First-principles data

alpha-bismuth sesquioxide (P2₁/c), -1.5% equibiaxial strain in (010) by DFT-r2SCAN (remark: doubtful) -> me* 0.55 m0
BiCl₂CuTe (Cmcm) by MS2 -> me* 0.37 m0
orthorhombic magnesium silicon nitride, shear strain of +3.6% between the [001] and [010] directions by DFT-PBEsol -> me* 0.35 m0
Cl₃Rb₅Se (P-62m) by DFT (LDA) -> me* 0.43 m0
SSeSn₂, freestanding sheet, with the lattice vectors of Ge₂SSe by DFT-PBE -> me* 1.55 m0
BiO₆Pb₂Ta (Amm2) by DFT-PBE -> me* 0.53 m0
NbO₅Ta (P2/m), -1.5% equibiaxial strain in (010) by DFT-PBEsol (remark: doubtful) -> me* 0.61 m0
HfGeO4 (C2/m) by DFT-PBEsol -> me* 0.48 m0
Pb2SnZrS2O4 (I4/m) by DFT (LDA) -> me* 0.19 m0
Ba₂O₆SnZr (P4/mmm), +2.4% equibiaxial strain in (001) by DFT (LDA) -> me* 0.32 m0
AlInSeTe (P3m1) by rev-vdW-DF2 -> me* 0.11 m0
GeO₄Sn (Cmmm) by TASK -> me* 0.23 m0